Q: What does PBE+D3(BJ) give for ordered Sn0.5Ge0.5 [R3m]?
A: The ΔEf is 0.09 eV/atom.

Q: What does PET-OMAD-S (machine-learned potential) give for Sc2InGa3N6 [Pm] (+2% biaxial strain in (001), no Poisson relaxation)?
A: The strain energy is 12.44 meV per atom and the average in-plane normal stress (+ tensile, − compressive) is 9.010 GPa.

Task: estimate the PBEsol result for TlCuTiN2 [P-4m2].
Answer: DOS within ~0.2 eV of EF 0.218 states/eV per atom

Q: What does PBEsol give for La4Al3FeO12 [Im-3m]?
A: The magnetization M is 0.25 μB per atom.